First-principles data

transition-state theory on rev-vdW-DF2//r2SCAN+rVV10 predicts that the etch step (*Si)2(*SiH)SiH + HCl(g) → (*Si)2SiHCl + *SiH2 (HCl breaking the Si-Si dimer bond) on dimer-reconstructed Si(100)-(2×1) surface with each dimer atom capped by one H (surface unit cell of 1.18 nm²) (remark: r2SCAN+rVV10 missed its lab check on barriers) has a log10 of the rate of crossing the barrier in s⁻¹ (from the gas at 1 Torr, per free site, 25 °C) of -15.0, a log10 of the rate of crossing the barrier in s⁻¹ (from the gas at 1 Torr, per free site, 250 °C) of -7.3, a log10 of the rate of crossing the barrier in s⁻¹ (from the gas at 1 Torr, per free site, 600 °C) of -3.0 and a log10 of the rate constant of crossing the barrier in s⁻¹ (from the adsorbed state, 25 °C) of -8.6.
transition-state theory on ωB97M-V//r2SCAN+rVV10 predicts that the reaction O-AlMe(OiPr)* + NH3 → O-Al(NH2)(OiPr)* + CH4 (co-reactant's ligand exchange; following O-H* + AlMe2(OiPr) → O-AlMe(OiPr)* + CH4; the grafted Al is bonded to one O and one OH of the surface) on low-cristobalite SiO2(101) with 4.9 single silanol groups per square nanometre (surface cell area 1.63 nm²) (remark: r2SCAN+rVV10 missed its lab check on barriers) has a log10 of the rate of crossing the barrier in s⁻¹ (from the gas at 1 Torr, per free site, 100 °C) of -9.8, a log10 of the rate of crossing the barrier in s⁻¹ (from the gas at 1 Torr, per free site, 200 °C) of -7.2, a log10 of the rate of crossing the barrier in s⁻¹ (from the gas at 1 Torr, per free site, 300 °C) of -5.5, a log10 of the rate of crossing the barrier in s⁻¹ (from the gas at 1 Torr, per free site, 400 °C) of -4.2, a log10 of the rate constant of crossing the barrier in s⁻¹ (from the adsorbed state, 100 °C) of -8.8 and a log10 of the rate constant of crossing the barrier in s⁻¹ (from the adsorbed state, 200 °C) of -4.2.